Calculated properties

[r2SCAN with independent particles and r2SCAN's gap, where absorption reaches 1 per μm] Cd4N2Te [R3] (remark: by direct transitions alone, 0.21 eV above the indirect gap): E(α = 1 μm⁻¹) = 0.83 eV